Within r²SCAN, NaSmSe2 in R-3m (remark: 4f moments left out) is found to have a net magnetization of 0.00 Bohr magnetons per atom. Within r²SCAN, NaMg2Al6VSi6O19(BO3)3(OH)3 in Cm (remark: the magnetic order is undecided) is found to have a net magnetization of 0.04 Bohr magnetons per atom. Within r²SCAN, Sc6FeTe2 in P-62m is found to have a net magnetization of 0.24 Bohr magnetons per atom. Within r²SCAN, Ac4Ir6O19 in I23 is found to have a net magnetization of 0.00 Bohr magnetons per atom. Cs2Tb6N2Te7 in C2/m was studied in r2SCAN+rVV10 (remark: 4f moments left out), where its net magnetization equals 0.00 Bohr magnetons per atom. Co3Cr4(PO4)6 in P-1 was studied in r2SCAN+rVV10, where its net magnetization equals 0.00 Bohr magnetons per atom. RbPd4S2 in Cmmm was studied in r²SCAN (remark: the magnetic order is undecided), where its net magnetization equals 0.04 Bohr magnetons per atom. Within r2SCAN+D4, Bi4SiTe7 in P-3m1 is found to have a net magnetization of 0.00 Bohr magnetons per atom. Within r²SCAN, ScIr2B2 in I4/mmm is found to have a net magnetization of 0.00 Bohr magnetons per atom. scheelite-type gadolinium orthovanadate was studied in r²SCAN, where its net magnetization equals 0.00 Bohr magnetons per atom. Mg2Sn2AsP3 in C2 was studied in r2SCANh, where its net magnetization equals 0.00 Bohr magnetons per atom. Within r²SCAN, La4P3Br in R-3m is found to have a net magnetization of 0.00 Bohr magnetons per atom. ThSn2 in Cmcm was studied in r2SCAN+rVV10, where its net magnetization equals 0.00 Bohr magnetons per atom. YMg2In3 in Pmmm was studied in GGA-PBEsol, where its net magnetization equals 0.00 Bohr magnetons per atom. corundum-type diindium trioxide was studied in r2SCAN+U, where its net magnetization equals 0.00 Bohr magnetons per atom. Lu3S4 in Cmmm was studied in r²SCAN, where its net magnetization equals 0.00 Bohr magnetons per atom.